Computed values

GaAl4N2As3 [R3m]
functional: HSE06
DOS near E_F (about ±0.2 eV): 0.039 states/eV per atom

TiPd8 [I4/mmm], (001) facet, 3.9 Å thick film
functional: BLYP
remark: doubtful
DOS near E_F (about ±0.2 eV): 1.052 states/eV per atom

ZrTaRu [I4mm]
functional: LDA
DOS near E_F (about ±0.2 eV): 0.420 states/eV per atom
average electron speed at the Fermi level: 5.548 10⁵ m/s

CoSi [P21/c], (100) facet, 7.6 Å thick film
functional: HSE06
DOS near E_F (about ±0.2 eV): 0.212 states/eV per atom

PdAg4Zn5 [P4/mmm]
functional: PBEsol
DOS near E_F (about ±0.2 eV): 0.298 states/eV per atom

YbIr, film with its surfaces parallel to the (110) planes, about 12 Å thick, with cobalt in place of the outermost iridium
functional: r²SCAN+SOC
remark: 4f moments left out
DOS near E_F (about ±0.2 eV): 0.575 states/eV per atom
maximum spin magnetic moment on a single atom: 1.800 μ_B
maximum absolute local orbital moment: 0.082 μ_B

Pd2AuZn6 [P-62m]
functional: r²SCAN
DOS near E_F (about ±0.2 eV): 0.290 states/eV per atom

PtPd4Ni4 [I4/mmm]
functional: OFR2
DOS near E_F (about ±0.2 eV): 1.371 states/eV per atom
spin polarization near the Fermi level: -73.37 %
maximum spin magnetic moment on a single atom: 0.829 μ_B

RhCu3Ga3 [P63/m], (0001) facet, 6.2 Å thick film
functional: PBEsol
remark: doubtful
DOS near E_F (about ±0.2 eV): 0.351 states/eV per atom

IrRh [Pmmn]
functional: LDA
DOS near E_F (about ±0.2 eV): 1.039 states/eV per atom

LaRh2Si2N [I4/mmm]
functional: r²SCAN
DOS near E_F (about ±0.2 eV): 0.341 states/eV per atom

Au3In5Sn [Imm2]
functional: vdW-DF3-opt1
DOS near E_F (about ±0.2 eV): 0.341 states/eV per atom

Nb2W3Mo4 [P-3m1], (11-20) facet, 6.7 Å thick film
functional: HSE06
DOS near E_F (about ±0.2 eV): 0.694 states/eV per atom

TaMoSi, film with its surfaces parallel to the (010) planes, thickness ≈ 12 Å, indexed as {100} in the underlying tetragonal cell
functional: r²SCAN
DOS near E_F (about ±0.2 eV): 0.748 states/eV per atom

Sc2PdAg [Fm-3m], (110) facet, 7.0 Å thick film
functional: HSE06
DOS near E_F (about ±0.2 eV): 0.608 states/eV per atom

RhPt3 [I4/mmm], (100) facet, 5.8 Å thick film
functional: HSE06
remark: doubtful
DOS near E_F (about ±0.2 eV): 1.047 states/eV per atom

Ti2TaW2Mo4 [C2/m]
functional: PBEsol
DOS near E_F (about ±0.2 eV): 0.721 states/eV per atom

BaY2O2 [I4/mmm], (101) facet, 7.7 Å thick film
functional: rev-vdW-DF2
DOS near E_F (about ±0.2 eV): 0.668 states/eV per atom

La3B2N4, film with its surfaces parallel to the (100) planes, about 7 Å thick, with cerium in place of the outermost lanthanum
functional: PBEsol
DOS near E_F (about ±0.2 eV): 0.707 states/eV per atom
spin polarization near the Fermi level: 51.53 %
maximum spin magnetic moment on a single atom: 0.279 μ_B

PtNiCu2Al6 [Cm], (010) facet, 8.3 Å thick film
functional: PBEsol
DOS near E_F (about ±0.2 eV): 0.342 states/eV per atom

Hf2IrCo2, film with its surfaces parallel to the (100) planes, ~10 Å thick, indexed on the ordered crystal's axes, outermost Co replaced by Ru
functional: LDA
DOS near E_F (about ±0.2 eV): 0.952 states/eV per atom

La2PtSn2 [C2/m]
functional: r²SCAN
DOS near E_F (about ±0.2 eV): 0.545 states/eV per atom

AlB2 [P6/mmm]
functional: PBEsol
DOS near E_F (about ±0.2 eV): 0.124 states/eV per atom

Y5RuIr4 [P4/mmm], (110) facet, 9.6 Å thick film
functional: HSE06
remark: doubtful
DOS near E_F (about ±0.2 eV): 0.430 states/eV per atom